Computed values

Formula & Functional & Electron barrier from the first layer into the second [eV] & Hole barrier from the first layer into the second [eV] & Theoretical first layer's gap [eV] & Theoretical second layer's gap [eV] \\
\hline
In0.4375Ga0.5625As/Al0.5Ga0.5As0.625Sb0.375 on In0.4375Ga0.5625As(001) & HSE06 + spin-orbit coupling & 0.861 & -0.0983 & 0.710 & 1.47 \\